With r2SCAN, we obtain for HfRh2Ga (Immm) a unit-cell parameter a of 4.205 Å, a cell parameter along the b axis of 4.208 Å, a lattice constant c of 6.910 Å, a density of 12.33 g/cc, an average nearest-neighbor distance of 2.721 Å and an average distance d_avg from Hf to the 12 nearest atoms of 2.806 Å.